First-principles data

orthorhombic Ca5Sb2Te2 (space group Cmce, #64); DFT-HSE06; computed band gap: 1.3 eV
monoclinic Mg3SeS2(010) slab (space group Cc, #9); r²SCAN+rVV10; ionization energy: 6.6 eV
tetragonal NiAl5 (space group I4/mcm, #140); DFT-r2SCAN; root-mean-square Fermi velocity: 7.19 10⁵ m/s; plasma frequency along a: 3.88 eV; plasma frequency along b: 3.88 eV; plasma frequency along c: 5.47 eV
orthorhombic Sr2LaAu3 (space group Cmmm, #65); DFT-r2SCAN; density: 9.18 g/cm³; energy above competing phases: 46 meV/atom; cohesive energy: 3.75 eV/atom; states at Fermi level: 0.65 per eV per atom